Simulation summary

a-InGaZnO4 at a low density of 5.53 g/cm³, O atom (bonded to 1 Ga and 2 Zn; to 1 Ga and 3 Zn without the defect; 2.79 Å from the defect) at an O vacancy holding one H (charge -1; as H on metal; the missing O was bonded to 1 Ga and 3 Zn; nearest metals Zn at 2.0 Å, Ga at 2.2 Å, Zn at 2.5 Å, Zn at 2.5 Å and Zn at 2.7 Å); r2SCAN (remark: such values missed their lab check; a learned potential made the glass; it may ionize in a larger cell; metals trap two of the electrons, and in HSE06 such forms are almost never as stable as charge +1); quadrupole coupling C_Q of ¹⁷O 3.93 MHz; field-gradient asymmetry η 0.69